Computed values

| Compound | Symmetry | Theory | Remark | Elastic constant (C15) [GPa] |
|---|---|---|---|---|
| VBi₂AgO₆ | R3 | r2SCAN | elastically unstable | 3.8 |